ZrCuGe2 (space group P4/nmm), (112) surface
functional: BEEF-vdW, on RPBE's structures
E<sub>ads</sub> of OH (BEEF-vdW): -1.38 eV
ΔE<sub>ads</sub> of Cl* (DFT, BEEF-vdW): -1.88 eV
ΔE_Cl* − ΔE_OH* (BEEF-vdW): -0.50 eV

(0001)-oriented Na<sub>6</sub>CuGe<sub>2</sub> surface (space group R-3m)
functional: BEEF-vdW, on RPBE's structures
remark: relaxed again to a volume 9% larger than its try's
E<sub>ads</sub> of OH (BEEF-vdW): -1.45 eV
E<sub>ads</sub> of OOH (BEEF-vdW): 1.65 eV
ΔE(*OH) − ΔE(*OOH) from DFT with BEEF-vdW: -3.10 eV

(001)-oriented Mn<sub>2</sub>Pd<sub>6</sub>Cu surface (space group P4<sub>2</sub>/mnm)
functional: BEEF-vdW, on RPBE's structures
E<sub>ads</sub> of OH (BEEF-vdW): -0.10 eV
E<sub>ads</sub> of OOH (BEEF-vdW): 3.52 eV
ΔE(*OH) − ΔE(*OOH) from DFT with BEEF-vdW: -3.62 eV

HoNiCu4 (space group P-6m2), (10-10) surface
functional: BEEF-vdW, on RPBE's structures
E<sub>ads</sub> of OH (BEEF-vdW): -2.18 eV
ΔE<sub>ads</sub> of Cl* (DFT, BEEF-vdW): -2.68 eV
ΔE_Cl* − ΔE_OH* (BEEF-vdW): -0.51 eV

(03-1)-oriented Cu<sub>13</sub>Ga<sub>2</sub> surface (space group P-1)
functional: BEEF-vdW, on RPBE's structures
remark: relaxed again to a volume 8% larger than its try's
E<sub>ads</sub> of OH (BEEF-vdW): -0.04 eV
ΔE<sub>ads</sub> of Cl* (DFT, BEEF-vdW): -1.04 eV
ΔE_Cl* − ΔE_OH* (BEEF-vdW): -1.00 eV

BaAu2Zn3 (space group C2/m), (001) surface
functional: BEEF-vdW, on RPBE's structures
E<sub>ads</sub> of OH (BEEF-vdW): -1.75 eV
ΔE<sub>ads</sub> of Cl* (DFT, BEEF-vdW): -2.70 eV
ΔE_Cl* − ΔE_OH* (BEEF-vdW): -0.96 eV

(111)-oriented Cu<sub>2</sub>IrGa surface (space group P4/mmm)
functional: BEEF-vdW, on RPBE's structures
E<sub>ads</sub> of OH (BEEF-vdW): 0.15 eV
ΔE<sub>ads</sub> of Cl* (DFT, BEEF-vdW): -0.93 eV
ΔE_Cl* − ΔE_OH* (BEEF-vdW): -1.08 eV

(101)-oriented YMg<sub>3</sub>Ru surface (space group Pnma), slab: large
functional: BEEF-vdW, on RPBE's structures
E<sub>ads</sub> of OH (BEEF-vdW): -2.10 eV

(001)-oriented Ti<sub>8</sub>Nb<sub>2</sub>CrSb<sub>5</sub> surface (space group I422), slab: large
functional: BEEF-vdW, on RPBE's structures
E<sub>ads</sub> of OH (BEEF-vdW): -1.87 eV